When Au2AgIn2Sn (P-4m2) ((001) biaxial strain, ε = -2.25%) is calculated with DFT (r2SCAN) (remark: without LO-TO splitting), the highest Γ-point phonon frequency is 154 1/cm.
When MgAl2HfO6 (R3) is calculated with DFT (PBEsol), the theoretical bandgap is 5.13 eV.
We ran hybrid DFT (HSE06) on WPd2 (Immm) ((001) biaxial strain, ε = +3%) (remark: without LO-TO splitting) and found that its highest Γ-point phonon frequency is 229 1/cm.
We ran TASK on Mg2GeO4 (Fd-3m) ((001) biaxial strain, ε = +1%) and found that its theoretical bandgap is 5.21 eV. As measured, Mg2GeO4 (spinel, Fd-3m) has an optical gap of 5.1 eV (film, spectroscopic ellipsometry).
When CoNiCu (Imm2) is calculated with DFT-LDA, the electronic density of states near the Fermi level (within about 0.2 eV) is 1.257 states/eV per atom, the Fermi-surface average of v_F is 2.225 10⁵ m/s, the spin polarization near E_F is -73.81 % and the largest local spin magnetic moment μ_spin is 1.595 μ_B.
We ran DFT (r2SCAN) on Cd2MgZn3Se6 (P1) (at the lattice parameters of Cd2MgZn3S6) and found that its theoretical bandgap is 2.19 eV.
We ran HISS on Hf2GaC (R-3m) and found that its bulk modulus K is 153 GPa.
When MgBeZn4S6 (P3m1) is calculated with PET-OMat-S (machine-learned potential), the C44 is 27.62 GPa, the Poisson's ratio from the Hill-averaged bulk and shear moduli is 0.297, the aggregate compressional wave velocity V_P is 5.689 km s⁻¹, the polycrystalline shear wave velocity is 3.059 km s⁻¹ and the θ_D from the mean sound velocity is 376.4 K.
When HfCoGe2 (P4/nmm) (+3% biaxial strain in the (110) plane) is calculated with DFT (r2SCAN), the cell parameter a is 3.803 Å, the lattice parameter c is 9.037 Å, the crystal density is 9.732 g/cm3, the average nearest-neighbour interatomic distance is 2.530 Å, the minimum first-shell distance around Ge is 2.354 Å and the longest Ge–neighbour distance in the first coordination sphere is 2.925 Å.
When Mo6As5P (P-62m) is calculated with DFT (PBEsol), the ΔH_f is -0.36 eV/atom.
When BaYAu2 (P4/mmm) is calculated with DFT (r2SCAN), the room-temperature resistivity is 31.1 μΩ-cm.
When Li2PdSb (F-43m) is calculated with rev-vdW-DF2, the electronic density of states near the Fermi level (within about 0.2 eV) is 0.330 states/eV per atom and the Fermi-surface average of v_F is 7.754 10⁵ m/s.